Computed values

With PBEsol+D3(BJ), we obtain for tetragonal beryllium cadmium mercury telluride BeCd2HgTe4 (space group I-42m) a m_e* of 0.06 mₑ. Calculations on the neutral Tl vacancy (V_Tl) (site 1 of 2) in monoclinic scandium thallium bismuth sulfide ScTl2BiS4 (space group P2/m) (32-atom supercell, referenced to the pure elements) with DFT-PBEsol yield a formation energy of 0.98 eV. With mBJ, we obtain for a Ge dopant on an As site (Ge_As) in tetragonal CsMg4P2As (space group P4/mmm) (site fraction 1/4) a total magnetization of the cell of 1 Bohr magnetons and a maximum spin magnetic moment on a single atom of 0.197 Bohr magnetons. With WC, we obtain for rhombohedral RhCo3 intermetallic (space group R-3m) an electronic density of states near the Fermi level (within about 0.4 eV) of 1.274 states/eV per atom, a spin polarisation in the vicinity of the Fermi level of -38.06 % and a maximum spin magnetic moment on a single atom of 1.779 Bohr magnetons. Calculations on In substituting for Sc in BaScO3 (space group Pm-3m) (1 in 8) with DFT (LDA) yield an electronic density of states near the Fermi level (within about 0.4 eV) of 0.948 states/eV per atom. With DFT (r2SCAN), we obtain for Li substituting for Pd (site 1 of 2) in D022 NbPd3 (space group I4/mmm) (3.7% Li) a cell parameter a of 3.909 Å, a lattice constant c of 7.970 Å, an average distance from the dopant site to its 12 nearest neighbors of 2.765 Å and a ΔV/V (per-atom volumes) of -0.278 %. Calculations on tetragonal barium zinc selenide BaZnSe2(101) surface (space group P4_2/m) (film thickness 8.5 Å) with hybrid DFT (HSE06) yield a surface energy σ of 0.29 J m⁻². Calculations on a (110) slab of cubic ZrNiCuAl intermetallic (space group F-43m) (film thickness 4.3 Å) with hybrid DFT (HSE06) yield an ionization potential of 4.08 eV.